Computed values

* o-HfO2 in Pca21, orthorhombic, Ta(Hf)–Al(Hf), charge +1, spin 1/2, about C1 symmetry, nucleus: Hf with 7 O at 2.04 to 2.26 Å, 3.68 Å from the atom with the most spin: DD-PBE0 on HSE06 geometries (remark: the electron may be partly the host's own; the isotropic part lacks core polarization) isotropic hyperfine coupling constant of ¹⁷⁷Hf -5.67 MHz, dipolar ¹⁷⁷Hf hyperfine coupling constant T (A∥ = a_iso + 2T) 0.18 MHz